Task: estimate the RPBE + harmonic transition-state theory on rescaled r2SCAN geometries and vibrations result for P diffusing interstitially in cubic platinum (Pt) [Fm3̄m, no. 225] (PH₃/H₂ atmosphere at 1 bar per gas, treated as a dilute solid solution with no compound precipitation) (remark: not checked against measurements; run without spin, though r2SCAN would give the crystal moments; the small cell strains the saddle, raising its energy; beyond the dilute limit, so only a formal value).
Answer: log₁₀[Φ/(atoms m⁻¹ s⁻¹)] at 800 °C 15.9